Calculated properties

Within DFT (PBEsol), a Sb-on-Te substitution in KNaCu2Te2 (space group P-3m1, trigonal) (1-in-8 replacement) is found to have a substitution energy of 1.1 eV.
Within r2SCAN+rVV10, W substituting for Mo in Ti2MoSi2 (space group P4/mbm) (1 in 6) is found to have a substitution energy of 0.3 eV.
Bi substituting for Sn in La5Sn3O (space group P63/mcm) (1 in 12) was studied in r2SCAN meta-GGA (remark: doubtful: it includes the strain energy of another functional's geometry), where its substitution energy equals -0.5 eV.
A vanadium-on-Ti substitution in TiIr3 (space group P63/mmc, hexagonal) (1-in-6 replacement) was studied in DFT (PBEsol), where its substitution energy equals 0.6 eV.